Simulation summary

orthorhombic SnWO5 in Amm2 was studied in vdW-DF, where its formation energy equals -1.84 eV per atom. Within PBE, cubic Pt7Cu in Fm-3m is found to have a density of states within about 0.2 eV of the Fermi level of 1.266 states/eV per atom.